transition-state theory on r2SCAN+rVV10 gives the reaction MoCl5 → MoCl4* + Cl* at a full inhibitor layer of trichloro(propyl)silane (bound by Si(nPr)Cl3 → SiC3H7Cl2* + Cl*; 1.7 per nm²), less one molecule per cell, on clean (100) surface of TiN (1.78 nm² periodic slab, gas held at 10 Pa) (remark: not checked against measurements; an unconfirmed saddle; its electronic state is in doubt; with estimated vibrations) an Arrhenius activation energy of the reaction from the adsorbed state at 400 °C of 1.04 eV, a log10 of the frequency factor for reaction of the adsorbed molecule in s⁻¹ at 400 °C of 13.2, a log k (base 10, k in s⁻¹) for the surface reaction from the adsorbed state at 400 °C of 5.4, a log10 kr (reverse reaction, kr in s⁻¹) at 400 °C of 5.8 and a log10 of forward reaction events per site per second at 400 °C, disregarding the reverse reaction of 4.1.
r2SCAN+rVV10 gives a Pca2_1 HfO2 (001) slab in vacuum (8 cation layers) (c-axis polarization, per 26 Å² cell: 1 extra F⁻ on the positive side, 1 F in place of O on the negative side) (remark: not checked against measurements) a mean bond distance from F to its 2 nearest-neighbor cations at the surface the polarization points toward of 2.24 angstrom, an avg. Bader charge of F (CN = 2, +P surface) of -0.78 e, a mean bond distance from O to its 2 nearest-neighbor cations at the surface the polarization points toward of 2.01 angstrom, an avg. Bader charge of O (CN = 2, +P surface) of -1.29 e, a mean bond distance from O to its 3 nearest-neighbor cations at the surface the polarization points toward of 2.16 angstrom and an avg. Bader charge of O (CN = 3, +P surface) of -1.25 e.